{"formula": "intermetallic Ti₄Mo₃", "sg": "#8", "xc": "EAM (force field)", "lowest optical phonon at the zone centre (negative if imaginary) [cm⁻¹]": 125.4}
{"formula": "VGe₂O₆", "sg": "#15", "xc": "DFT-PBEsol", "lowest optical phonon at the zone centre (negative if imaginary) [cm⁻¹]": 62.94}
{"formula": "intermetallic SrCuZn₃", "sg": "#63", "xc": "DFT-PBEsol", "lowest optical phonon at the zone centre (negative if imaginary) [cm⁻¹]": 59.38}
{"formula": "GaAl2N2P", "sg": "P3m1", "xc": "DFT-PBEsol", "lowest optical phonon at the zone centre (negative if imaginary) [cm⁻¹]": 107.7}